First-principles data

Crystal & Symmetry & System & Theory & Remark & Result \\
\hline
a shorted capacitor of wurtzite Zn0.67Mg0.33O (0001) between Ir(111) electrodes & - & 8 cation planes thick, ordered alloy with zigzag chains of the rarer cation, fcc Ir strained to fit the film, abrupt single-domain model & r2SCAN+rVV10 & not checked against measurements & lower principal value of the electrode's lattice-mismatch strain when fitted to the film (positive if stretched) 3.1 %; first principal strain ε1 of the electrode lattice-matched to the film (tension positive) 3.1 % \\
LaRh3B2 & P6/mmm & r2SCAN structure & r2SCAN + spin-orbit coupling + Boltzmann transport with a constant mean free path & the same calculation in r2SCAN missed its lab check; so anisotropic that a polycrystal's value can lie far from the mean & Hall carrier concentration nH at 295 K (from the magnitude of the mean RH) 1.68 ×10²² cm⁻³; Hall mobility at 295 K normalized to a 1 nm mean free path 3.43 cm2/V·s \\
Ir & No. 225 & Mo_Ir at the 1/2⟨110⟩ edge dislocation, b = 1/2⟨110⟩, line direction ⟨112⟩, slip plane (111), defect spacing of 9.4 Å along the line & r2SCAN on PBEsol geometries & this method missed its lab check in other metals & defect–dislocation interaction energy, with attraction counted as positive 0.44 eV \\
Gd–Ti co-doped polar o-phase HfO2 (Pca2_1) with Gd on 12.5% and Ti on 6.25% of cation sites, compensated by vacancies on 3.12% of O sites & - & mechanically free, single Hf26Gd4Ti2O62 SQS, monodomain, long axis as 1, polarization as 3, sign of P taken from the fluorite reference & r2SCAN+rVV10 & not checked against measurements; the polar phase is strongly distorted & elastic constant C11 366 GPa; elastic constant C22 394 GPa; elastic constant C33 394 GPa; elastic constant C23 133 GPa; elastic constant C13 115 GPa; elastic constant C12 149 GPa \\